Calculations on MgIrGe(100) surface (P4/nmm) (10.2 Å thick film) with PET-OMat-S (machine-learned potential) yield a surface energy of 1.24 J/m2.
Calculations on ScTeSe(010) surface (Cmcm) (21.7 Å thick film) with SOGGA (remark: doubtful: it includes the strain energy of another functional's geometry) yield a surface energy of 0.64 J/m2.
With r2SCAN+rVV10, we obtain for LiTiFePt(110) surface (F-43m) (6.2 Å thick film) (remark: doubtful: it includes the strain energy of another functional's geometry) a surface energy of 1.73 J/m2.
Calculations on the (110) surface of Ti4AuZn (P4/mmm) (4.2 Å film) with PET-OMat-S (machine-learned potential) yield a surface energy of 1.64 J/m2.